Calculated properties

monoclinic tetracyanoethylene in P2_1/c | PET-OMat-S+D3(BJ) (machine-learned potential) (remark: without LO-TO splitting) | highest-frequency Γ mode without LO–TO splitting 2274 cm^-1